| Crystal | System | Theory | Remark | Enthalpy at 298 K relative to the separated reactants [kJ/mol] |
|---|---|---|---|---|
| product complex of the gas-phase silylation Ru(Me-amd)2(CO)2 + SiH2Cl2 → Ru(Me-amd)(SiHCl2)(CO)2 + HMe-amd | singlet; HMe-amd: N,N'-dimethylacetamidine, Me-amd: N,N'-dimethylacetamidinate | r2SCAN-D4//ωB97X-D3(BJ) | not checked against measurements | -135.0 |
| reactant complex of the gas-phase abstraction Ti(N(CH3)2)3Cp + CH3 → Ti(CH3NCH2)(N(CH3)2)2Cp + CH4 | doublet state | r2SCAN-D4//ωB97X-D3(BJ) | not checked against measurements | -6.4 |
| the reactant complex of the gas-phase ligand exchange TiCpCl3 + Al(CH3)3 → Ti(CH3)Cl3 + Al(CH3)2Cp | singlet | PBE0-D3(BJ)//ωB97X-D3(BJ) | not checked against measurements | -39.3 |
| pre-reactive complex for the protonolysis reaction Hf(CH3O)Cl3 + CH3OH → Hf(CH3O)2Cl2 + HCl in the gas phase | in the singlet electronic state | PBE0-D3(BJ)//ωB97X-D3(BJ) | not checked against measurements | -75.7 |
| product complex for the gas-phase protonolysis reaction HfCl3F + HCl → HfCl4 + HF | in the singlet electronic state | PBE0-D3(BJ)//ωB97X-D3(BJ) | not checked against measurements | -5.6 |
| gas-phase BBr2CH2CH3 + Zn(C2H5)2 ligand-exchange product complex before dissociation into BBr(CH2CH3)2 and Zn(C2H5)Br | in the singlet electronic state | PW6B95-D3(BJ)//ωB97X-D3(BJ) | not checked against measurements | -162.0 |
| gas-phase AlHF2 + SiH4 ligand-exchange product complex before dissociation into AlH2F and SiH3F | in the singlet electronic state | PW6B95-D3(BJ)//ωB97X-D3(BJ) | not checked against measurements | 7.9 |
| pre-abstraction complex for HfI4 + SiCl3 → HfI3 + SiCl3I (gas phase) | doublet state | r2SCAN-D4//ωB97X-D3(BJ) | not checked against measurements; strong spin-orbit coupling is left out | -24.6 |
| intermediate of the gas-phase silylation Ta((CH3)3CN)(N(CH3)2)3 + SiHCl3 → Ta((CH3)3CN)(N(CH3)2)2(SiCl3) + HN(CH3)2 | total spin 0, its only reacting bonds being the reactant-side Ta-N and the product-side H-N | PBE0-D3(BJ)//ωB97X-D3(BJ) | not checked against measurements | -3.0 |
| pre-reactive complex for the protonolysis reaction Ga(CH3)3 + CH3SH → Ga(CH3S)(CH3)2 + CH4 in the gas phase | in the singlet electronic state | PBE0-D3(BJ)//ωB97X-D3(BJ) | not checked against measurements | -45.9 |
| pre-reactive complex for the protonolysis reaction TaBr3F2 + HF → TaBr2F3 + HBr in the gas phase | in the singlet electronic state | r2SCAN-D4//ωB97X-D3(BJ) | not checked against measurements | -32.2 |
| reactant complex of the gas-phase oxidative addition MoHCp(CO)2 + HCl → MoH2CpCl(CO)2 | in the singlet electronic state | PW6B95-D3(BJ)//ωB97X-D3(BJ) | not checked against measurements | -53.9 |
| the reactant complex of the gas-phase ligand exchange MoO2(acac)2 + BCl3 → MoO2(acac)Cl + BCl2OC(CH3)(CHC(CH3)(O)) | singlet; acac: acetylacetonate | r2SCAN-D4//ωB97X-D3(BJ) (ωB97X-V for some structures) | not checked against measurements | -88.5 |
| reactant complex of the gas-phase oxidative addition Ir(Me-amd)(CO)2 + CH3CH2I → Ir(Me-amd)(C2H5)I(CO)2 | singlet; Me-amd: N,N'-dimethylacetamidinate | r2SCAN-D4//ωB97X-D3(BJ) | not checked against measurements | -25.1 |
| intermediate of the gas-phase reaction RuCp2 + Si(NH2)(OSiH3)3 → Ru(NH2)Cp + Si(OSiH3)3(cyclo[CHCHCHCHCH]) | singlet, with both the old and the new bonds; second reactant: a molecular model of an amino group on oxide; surface modeled: silicon oxynitride | PW6B95-D3(BJ)//ωB97X-D3(BJ) | not checked against measurements | 170.8 |
| product complex of the gas-phase ligand exchange Pt(MeCp)(CH3)3 + SiH(CH3)3 → PtH(MeCp)(CH3)2 + Si(CH3)4 | in the singlet electronic state | PBE0-D3(BJ)//ωB97X-D3(BJ) | not checked against measurements | -76.8 |
| the reactant complex of the gas-phase ligand exchange SiH2F2 + BH3 → SiH3F + BH2F | singlet | r2SCAN-D4//ωB97X-D3(BJ) | not checked against measurements | -84.7 |
| product complex of the gas-phase abstraction Sc(N(CH3)2)3 + NH2 → Sc(CH3NCH2)(N(CH3)2)2 + NH3 | doublet state | ωB97M-V//ωB97X-D3(BJ) | not checked against measurements | -199.6 |
| product-side complex on the gas-phase abstraction pathway from Hf(CH3O)4 + O to Hf(CH3O)3(HCHO) + OH | in the S = 1 spin state | ωB97M-V//ωB97X-D3(BJ) | not checked against measurements | -110.6 |
| the reactant complex of the gas-phase ligand exchange NbH3Cp2 + Zn(C2H5)2 → NbH2(C2H5)Cp2 + ZnH(C2H5) | singlet | PW6B95-D3(BJ)//ωB97X-D3(BJ) | not checked against measurements | -47.8 |
| the product complex of the gas-phase protolysis PtF6 + PH3 → Pt(PH2)F5 + HF | triplet | PBE0-D3(BJ)//ωB97X-D3(BJ) | not checked against measurements; strong spin-orbit coupling is left out | -268.6 |
| the reactant complex of the gas-phase protolysis Ni(dmap)2 + CH3OH → Ni(CH3O)(dmap) + Hdmap | singlet; Hdmap: 1-dimethylamino-2-propanol, dmap: 1-dimethylamino-2-propoxide | ωB97M-V//ωB97X-D3(BJ) | not checked against measurements | -45.8 |
| intermediate in the gas-phase oxidative addition of SiHCl3 to RhCl(CO) to give RhH(SiCl3)Cl(CO) | triplet state, old and new bonds both present | ωB97M-V//ωB97X-D3(BJ) | not checked against measurements | -31.6 |
| product complex for the gas-phase protonolysis reaction InFI2 + HI → InI3 + HF | in the singlet electronic state | ωB97M-V//ωB97X-D3(BJ) | not checked against measurements | -109.1 |
| encounter complex of SiCl(CH3)3 and SiHCl preceding the gas-phase insertion that yields CH3SiHClSiCl(CH3)CH3 | in the singlet electronic state | ωB97M-V//ωB97X-D3(BJ) | not checked against measurements | -34.4 |
| intermediate of the gas-phase ligand exchange AlH(CH3)2 + Al(N(CH3)2)3 → Al(N(CH3)2)(CH3)2 + AlH(N(CH3)2)2 | total spin 0, having both the existing and the new bonds | ωB97M-V//ωB97X-D3(BJ) | not checked against measurements | -170.5 |
| intermediate species in the vapor-phase ligand exchange of Ta(CH3)Cl4 with Al(CH3)3 producing Ta(CH3)2Cl3 and Al(CH3)2Cl | total spin 0, having both the existing and the new bonds | PW6B95-D3(BJ)//ωB97X-D3(BJ) | not checked against measurements | -61.4 |
| pre-abstraction complex for MoI4 + SiCl3 → MoI3 + SiCl3I (gas phase) | 2S + 1 = 4 | ωB97M-V//ωB97X-D3(BJ) | not checked against measurements | -65.1 |
| the reactant complex of the gas-phase oxidative addition Mo(CH2CHCHCH2)2 + SiH2Cl2 → MoH(CH2CHCHCH2)2(SiHCl2) | triplet | ωB97M-V//ωB97X-D3(BJ) | not checked against measurements | -22.6 |
| product complex for the gas-phase protonolysis reaction InCl2F + HCl → InCl3 + HF | in the singlet electronic state | r2SCAN-D4//ωB97X-D3(BJ) | not checked against measurements | -94.8 |
| the reactant complex of the gas-phase ligand exchange MoH2Cl2 + AlH3 → MoH3Cl + AlH2Cl | triplet | ωB97M-V//ωB97X-D3(BJ) | not checked against measurements | -130.1 |
| product complex of the gas-phase reaction Mo(N(CH3)2)4 + cyclo[NHSiH2NHSiH2] → Mo(cyclo[NSiH2NHSiH2])(N(CH3)2)3 + HN(CH3)2 | singlet; second reactant: a molecular model of a silazane ring of two Si; surface modeled: silicon nitride | PW6B95-D3(BJ)//ωB97X-D3(BJ) | not checked against measurements; a structure keeps a stray imaginary mode | -43.3 |